First-principles data

ωB97M-V//ωB97X-D3(BJ) gives the gas-phase dissociation ScCl2(SH)⁺ → ScCl2 + SH⁺ (remark: not checked against measurements) a dissociation energy at 0 K of 4.63 eV.
RPBE//r2SCAN+rVV10 predicts that the reaction HCOOH → CHO2* + H* (by C-H scission) on bare Mo(110) surface (A = 1.12 nm² per cell) (remark: r2SCAN+rVV10 missed its lab check on barriers) has an activation barrier (from the adsorbed state) of 0.29 eV and a transition-state energy (relative to the separated reactants) of -0.37 eV.
CCSD(T)//PBE0-D3(BJ) gives the gas-phase reaction GaCl3(thf) → GaCl3 + THF (thf: tetrahydrofuran) a bond dissociation enthalpy at 298 K of 120.2 kJ/mol.
scalar-relativistic ωB97M-V gives the isolated neutral P–Cs diatomic system (lowest state found, referenced to the free atoms) (remark: not checked against measurements) an interaction energy (2 Å apart) of 2.246 eV, an interaction energy (2.2 Å apart) of 0.528 eV, an interaction energy (2.4 Å apart) of -0.198 eV and an interaction energy (2.6 Å apart) of -0.834 eV.